DFT results

Compound; Space group; Case; Method; Remark; Result
As3Nb3P2SbTa3; C2, No. 5; -; DFT-HSE06; -; computed band gap 0.00 eV
PtAgC4N4; Cmcm; -; rVV10; -; formation energy 0.40 eV/atom
yttrium(III) selenide; C2/m, No. 12; (001) biaxial strain, ε∥ = +3%, ε⊥ = 0; DFT-r2SCAN; -; lowest optical phonon at the zone centre (negative if imaginary) 67.72 cm⁻¹
Y3Ag4InS8; C2/m; -; DFT-r2SCAN; doubtful: it includes the strain energy of another functional's geometry; formation energy -1.26 eV/atom
BaBi; P-6m2, No. 187; -; PET-OMAD-S (machine-learned potential); -; "shear modulus (Hill average) 13.95 GPa; Young's modulus (Hill average) 35.48 GPa; elastic constant C11 41.42 GPa; elastic constant C12 23.25 GPa; elastic constant C13 11.70 GPa; elastic constant C33 57.05 GPa"
Ga2AlNAs2; Cm; -; DFT-PBEsol; without LO-TO splitting; highest zone-center phonon frequency 659 cm-1
Lu2S7Si2; C2/m, No. 12; -; DFT-PBEsol; -; formation energy -1.15 eV/atom
BAsO4; F-43m; -; DFT-PBEsol; -; static dielectric constant 6.7
CHfNTi; R3m, No. 160; under an applied pressure of 7.5 GPa; OFR2; -; "density of states within about 0.2 eV of the Fermi level 0.289 states/eV per atom; mean Fermi velocity 6.866 10⁵ m/s"
BaCaLi2Sb2; P-3m1, No. 164; -; MACE-MPA-0 (machine-learned potential); -; highest zone-centre vibration of the computed cell 352.1 cm⁻¹
Mo4Nb2TaTi; R-3m, No. 166; -; DFT-PBEsol; -; phonon-limited resistivity at 300 K 10.3 μΩ cm
ZrPt2O6; P-31m; -; DFT-PBEsol; -; bulk modulus 220 GPa
double perovskite F6InNaRb2; -; -; DFT-PBEsol; -; volume 16.4 Å³/atom
Hg3Mg2Se3Te2; R3m, No. 160; -; PET-OMAD-S+D3(BJ) (machine-learned potential); -; lowest optical phonon at the zone centre (negative if imaginary) 13.19 cm⁻¹
CaCu4In; F-43m; -; PBEsol+D3(BJ); -; formation energy -0.20 eV/atom
LaO8Ta2Y; P2, No. 3; biaxial ε∥ = -2.4%, (001) plane; DFT-PBEsol; -; "energy relative to the unstrained cell 12.09 meV/atom; mean in-plane stress, positive in tension -6.522 GPa"